First-principles data

Task: estimate the HSE06 (partly with r²SCAN force constants) + T-matrix and Boltzmann transport result for Cu$_{\mathrm{i}}$ in zincblende indium monophosphide (charge state +1, free-carrier scattering neglected, defect concentration 1 × 10²⁰ cm⁻³) (remark: the same calculation in r2SCAN missed its lab check on dopants that give free carriers; the defect's scattering is probably a little low; rough, as it relaxed to another structure than r2SCAN's; that move may be an artifact of one k-point).
Answer: κ$_{ph}$ at T = 200 K 40.1 W/m-K, κ$_{ph}$ at T = 400 K 21.7 W/m-K and κ$_{ph}$ at T = 600 K 14.9 W/m-K

Q: What does HSE06 (partly with r²SCAN force constants) + T-matrix and Boltzmann transport give for Cd on Si's site in beta-Si3N4 [P63/m] (charge -2, no free-carrier scattering, 1e20 defects/cm³, averaged over directions) (remark: the same calculation in r2SCAN missed its lab check on dopants that give free carriers; the defect's scattering is probably a little low; this method makes the pure crystal's conductivity far too high)?
A: The κ$_{ph}$ at T = 200 K is 68.4 W/m-K, the κ$_{ph}$ at T = 400 K is 46.0 W/m-K and the κ$_{ph}$ at T = 600 K is 35.8 W/m-K.